| crystal | space group | method | remark | result |
|---|---|---|---|---|
| ZnHgBeTe3 | #44 | revPBE0 | without LO-TO splitting | highest phonon wavenumber at q = 0 (without LO–TO splitting) 444 cm-1 |
| Zr4N4At3Br | Fmm2 | rVV10 | doubtful | directionally averaged hole effective mass (harmonic mean) 0.480 m_0 |
| Cs3Rb2AuSb2 | R-3m | r²SCAN+D3(BJ)-ATM | - | directionally averaged hole effective mass (harmonic mean) 1.009 m_0 |
| SnAu2Pd2 | #139 | DFT-PBEsol | without LO-TO splitting | highest phonon wavenumber at q = 0 (without LO–TO splitting) 156 cm-1 |